Relaxed structures from a DFT study of the aqueous cleavage of the Si-O bond of Si(OH)2-O in the ring Si(OH)2O(SiH2O)4 (a cluster model of SiO2) by OH⁻ with N(CH3)4⁺; 3 further explicit waters, its parts already together

They can include metastable forms and fragments. Learned potentials proposed many of the starting structures.

The reactants' complex (4 C, 29 H, 1 N, 11 O and 5 Si atoms, singlet), relaxed in B3LYP-D4 in a continuum of water:
50
pbc="F F F"
O -2.303 1.033 1.228
Si -1.585 -0.367 0.767
O -1.511 -0.596 -0.799
O -2.428 -1.548 1.56
Si -2.454 -3.124 1.966
O -1.037 -3.844 1.558
Si -0.027 -4.522 0.468
O 1.282 -3.567 0.26
Si 2.552 -2.745 0.882
O 2.069 -1.812 2.137
Si 0.871 -0.832 2.688
O -0.077 -0.386 1.445
O 0.642 -1.253 -2.21
C 0.914 2.993 0.864
N 1.637 2.646 -0.403
C 2.467 1.417 -0.186
C 2.525 3.787 -0.798
C 0.641 2.384 -1.493
O -2.391 1.12 -2.579
O -2.907 -2.602 -1.872
O -2.765 2.965 -0.632
H -2.459 1.745 0.557
H -2.072 0.438 -1.909
H -3.562 -3.797 1.256
H -2.605 -3.242 3.43
H 0.406 -5.834 0.992
H -0.704 -4.647 -0.839
H 3.1 -1.895 -0.192
H 3.558 -3.696 1.398
H 1.513 0.361 3.275
H 0.084 -1.573 3.698
H -0.128 -0.991 -1.631
H 0.304 3.885 0.682
H 1.657 3.187 1.645
H 0.278 2.147 1.145
H 1.795 0.594 0.073
H 3.172 1.61 0.632
H 3.007 1.192 -1.113
H 3.25 3.958 0.006
H 3.04 3.521 -1.729
H 1.902 4.677 -0.947
H 1.187 2.131 -2.409
H 0.04 3.288 -1.64
H 0.004 1.548 -1.189
H -2.375 -1.871 -1.448
H -3.201 0.749 -2.957
H -2.327 -3.376 -1.846
H 1.419 -0.878 -1.773
H -3.692 3.245 -0.59
H -2.706 2.375 -1.428

The products' complex (4 C, 29 H, 1 N, 11 O and 5 Si atoms, singlet), relaxed in B3LYP-D4 in a continuum of water:
50
pbc="F F F"
O -0.276 0.852 -0.743
Si -1.689 1.502 -1.187
O -1.61 2.285 -2.619
O -2.127 2.624 -0.077
Si -1.974 3.073 1.485
O -0.556 2.537 2.108
Si 1.073 2.474 1.945
O 1.551 3.327 0.637
Si 2.148 3.366 -0.89
O 3.008 2.022 -1.221
Si 2.992 0.475 -1.83
O 1.543 0.073 -2.384
O -2.885 0.382 -1.188
C 0.641 -1.992 0.916
N -0.313 -2.099 2.069
C -1.394 -1.069 1.934
C 0.43 -1.874 3.351
C -0.927 -3.466 2.079
O 0.293 1.391 -4.287
O -2.159 -2.155 -1.739
O 0.324 -2.212 -2.837
H 0.416 0.531 -1.412
H -0.944 1.963 -3.288
H -2.017 4.549 1.537
H -3.054 2.469 2.291
H 1.497 1.068 1.829
H 1.661 3.111 3.143
H 1.028 3.523 -1.837
H 3.068 4.521 -0.959
H 3.434 -0.4 -0.709
H 4.036 0.451 -2.892
H -2.623 -0.555 -1.397
H 1.417 -2.756 1.039
H 1.084 -0.991 0.921
H 0.086 -2.155 -0.014
H -2.088 -1.185 2.774
H -0.935 -0.076 1.953
H -1.913 -1.229 0.983
H 0.874 -0.872 3.323
H 1.213 -2.637 3.438
H -0.279 -1.956 4.183
H -1.615 -3.533 2.93
H -0.125 -4.208 2.176
H -1.47 -3.611 1.138
H 0.828 0.865 -3.616
H -0.028 0.739 -4.927
H -2.107 -2.645 -0.905
H -1.237 -2.183 -2.11
H 0.844 -1.375 -2.644
H 0.856 -2.934 -2.471

An intermediate (4 C, 29 H, 1 N, 11 O and 5 Si atoms, singlet), relaxed in B3LYP-D4 in a continuum of water:
50
pbc="F F F"
O -2.923 1.194 -2.184
Si -1.635 1.558 -1.152
O -0.619 2.851 -1.524
O -2.678 2.595 -0.163
Si -2.613 2.97 1.408
O -1.058 3.236 1.91
Si 0.343 2.489 2.299
O 1.276 2.205 0.995
Si 2.239 2.423 -0.302
O 1.955 1.283 -1.437
Si 0.938 0.806 -2.647
O -0.566 0.511 -2.113
O -1.388 0.571 0.21
C 1.604 -1.213 1.723
N 2.136 -2.232 0.762
C 3.3 -1.651 0.015
C 1.058 -2.608 -0.208
C 2.58 -3.45 1.513
O -3.455 -0.987 1.091
O -4.067 -1.325 -1.623
O -1.482 -2.1 -2.495
H -3.709 1.707 -1.946
H -0.871 3.683 -1.102
H -3.339 4.241 1.628
H -3.194 1.91 2.267
H 0.062 1.196 2.955
H 1.075 3.399 3.207
H 2.06 3.781 -0.854
H 3.636 2.224 0.141
H 1.488 -0.474 -3.15
H 0.979 1.819 -3.726
H -0.715 -0.108 0.064
H 1.303 -0.327 1.156
H 2.397 -0.955 2.434
H 0.743 -1.643 2.247
H 3.68 -2.409 -0.68
H 2.953 -0.768 -0.533
H 4.074 -1.373 0.74
H 0.741 -1.708 -0.742
H 0.216 -3.031 0.352
H 1.46 -3.345 -0.913
H 2.96 -4.184 0.793
H 1.718 -3.858 2.055
H 3.37 -3.158 2.215
H -2.724 -0.368 0.844
H -4.08 -0.444 1.594
H -3.966 -1.291 -0.645
H -3.731 -0.446 -1.907
H -2.412 -2.003 -2.201
H -1.119 -1.194 -2.371
